First-principles data

r2SCAN+rVV10 run on α-cristobalite SiO2(101) with 4.9 single silanols per nm², etch step (*O)3Si(OH) + HCl(g) + H2O(g) → (*O)3SiCl + H2O(g) + H2O(g) (HCl replacing OH, with H2O as the proton's relay), 1.63 nm² cell finished: zero-point correction to the co-adsorption energy of both molecules before reaction = 0.25 eV, zero-point correction to the reaction energy (from the separated reactants to the separated products) = 0.04 eV